GFN1-xTB (tight binding) predicts that B2NP (space group No. 160) (+0.75% biaxial strain parallel to (0001)) has a lowest optical phonon frequency at Γ (imaginary shown as negative) of 281.2 cm⁻¹.

PBE+D3(BJ) predicts that LiBiO3 (space group R-3c) has a lowest optical phonon frequency at Γ (imaginary shown as negative) of -180.1 cm⁻¹.

DFT (PBE) gives zinc-blende FeN (-2.4% biaxial strain parallel to (001)) a lowest optical phonon frequency at Γ (imaginary shown as negative) of 634.5 cm⁻¹.

SevenNet-l3i5 (machine-learned potential) predicts that RbSbF6 (space group No. 148) has a lowest optical phonon frequency at Γ (imaginary shown as negative) of 48.34 cm⁻¹.

SevenNet-0 (machine-learned potential) predicts that SrCeO3 (space group No. 156) has a lowest optical phonon frequency at Γ (imaginary shown as negative) of 100.8 cm⁻¹.

rigid-ion Morse (force field) gives cassiterite (SnO2) (under uniaxial strain of +0.75% in the [100] direction) a lowest optical phonon frequency at Γ (imaginary shown as negative) of 171.7 cm⁻¹.

DFT (PBE) predicts that Ti2CSn MAX phase (space group No. 194) has a lowest optical phonon frequency at Γ (imaginary shown as negative) of 67.17 cm⁻¹.

GFN1-xTB (tight binding) predicts that wurtzite GaAs (space group No. 186) (using the AlAs cell parameters) has a lowest optical phonon frequency at Γ (imaginary shown as negative) of 31.64 cm⁻¹.

EAM (force field) predicts that Au2CuAl (space group No. 119) has a lowest optical phonon frequency at Γ (imaginary shown as negative) of 94.75 cm⁻¹.

DFT (r2SCAN) gives Si2CGe (space group No. 122) (+1% biaxial strain parallel to (001)) a lowest optical phonon frequency at Γ (imaginary shown as negative) of 164.1 cm⁻¹.

rev-vdW-DF2 gives NbSe2 (space group No. 166) a lowest optical phonon frequency at Γ (imaginary shown as negative) of 142.5 cm⁻¹.

MACE-MPA-0 (machine-learned potential) predicts that CrW3N4 (space group No. 166) (remark: doubtful: it relaxed to a cell whose proportions differ from the given one's by over 8%) has a lowest optical phonon frequency at Γ (imaginary shown as negative) of -154.4 cm⁻¹.

MACE-MPA-0 (machine-learned potential) gives ordered Ta0.6Nb0.4P (space group No. 8) a lowest optical phonon frequency at Γ (imaginary shown as negative) of 84.95 cm⁻¹.

PET-OMat-S (machine-learned potential) predicts that Ti4Co7Ge3Si3 (space group No. 160) has a lowest optical phonon frequency at Γ (imaginary shown as negative) of 84.15 cm⁻¹.

DFT (PBEsol) predicts that chalcopyrite AgInS2 has a lowest optical phonon frequency at Γ (imaginary shown as negative) of 33.56 cm⁻¹.

DFT (PBEsol) gives 6H-Ba4Ta2O9 (space group No. 176) a lowest optical phonon frequency at Γ (imaginary shown as negative) of 37.52 cm⁻¹.

SevenNet-l3i5 (machine-learned potential) predicts that CuAlSb4O12 (space group No. 10) has a lowest optical phonon frequency at Γ (imaginary shown as negative) of 69.98 cm⁻¹.

PET-OMAD-S+D3(BJ) (machine-learned potential) gives Sn3N4 (space group No. 220) a lowest optical phonon frequency at Γ (imaginary shown as negative) of 68.73 cm⁻¹.

DFT (PBE) predicts that ScBN2 (space group No. 160) (using the AlBN2 cell parameters) has a lowest optical phonon frequency at Γ (imaginary shown as negative) of 133.5 cm⁻¹, a mean high-frequency relative permittivity of 7.872, an isotropically averaged refractive index n(λ → ∞) of 2.806 and a signed birefringence (nε − nω) of -0.032.

SevenNet-0 (machine-learned potential) predicts that Li2VNbO6 (space group No. 148) has a lowest optical phonon frequency at Γ (imaginary shown as negative) of -218.9 cm⁻¹.

MACE-MPA-0 (machine-learned potential) predicts that HgBa2CuO4 (space group No. 123) (+1.5% biaxial strain parallel to (001)) has a lowest optical phonon frequency at Γ (imaginary shown as negative) of 37.58 cm⁻¹.

DFT (PBEsol) predicts that ordered GaAs0.25Sb0.75 (space group No. 215) has a lowest optical phonon frequency at Γ (imaginary shown as negative) of 54.56 cm⁻¹.

PET-OMat-S+D3(BJ) (machine-learned potential) gives TaNb2AsO10 (space group No. 38) a lowest optical phonon frequency at Γ (imaginary shown as negative) of 54.07 cm⁻¹.

PET-OMat-S (machine-learned potential) predicts that NiPt3Al6 (space group No. 156) has a lowest optical phonon frequency at Γ (imaginary shown as negative) of 68.89 cm⁻¹.

DFT (PBEsol) gives ScCuSTe (space group No. 25) a lowest optical phonon frequency at Γ (imaginary shown as negative) of 85.95 cm⁻¹.

rev-vdW-DF2 gives 2H-WS2 a lowest optical phonon frequency at Γ (imaginary shown as negative) of 26.72 cm⁻¹.

MACE-MPA-0 (machine-learned potential) gives Sr2PVO6 (space group No. 123) a lowest optical phonon frequency at Γ (imaginary shown as negative) of -544.2 cm⁻¹.

DFT (PBEsol) gives CdMgSSe (space group R3m) a lowest optical phonon frequency at Γ (imaginary shown as negative) of 53.59 cm⁻¹.

SevenNet-0 (machine-learned potential) gives NaLaRu2O6 (space group I-42m) a lowest optical phonon frequency at Γ (imaginary shown as negative) of -125.3 cm⁻¹.

MACE-MPA-0 (machine-learned potential) predicts that BaSrSn (space group No. 44) has a lowest optical phonon frequency at Γ (imaginary shown as negative) of 31.29 cm⁻¹.

DFT (PBEsol) gives CaF2-type CoSi2 a lowest optical phonon frequency at Γ (imaginary shown as negative) of 341.1 cm⁻¹.

DFT (PBE) gives InGaPAs (space group R3m) a lowest optical phonon frequency at Γ (imaginary shown as negative) of 55.82 cm⁻¹.